First-principles data

* MgAl<sub>2</sub>O<sub>4</sub> spinel, interstitial Ti atom: DFT (r2SCAN) (remark: the spin is unsure; a lower state may be missing) Ti site-projected magnetic moment inside the PAW augmentation sphere, defect charge +2 1.65 Bohr magnetons, Ti site-projected magnetic moment inside the PAW augmentation sphere, defect charge +1 2.29 Bohr magnetons, Ti site-projected magnetic moment inside the PAW augmentation sphere, defect charge 0 1.47 Bohr magnetons
* zinc-blende ZnS, interstitial Ti atom: DFT (r2SCAN) (remark: the spin is unsure; a lower state may be missing) Ti site-projected magnetic moment inside the PAW augmentation sphere, defect charge +1 1.96 Bohr magnetons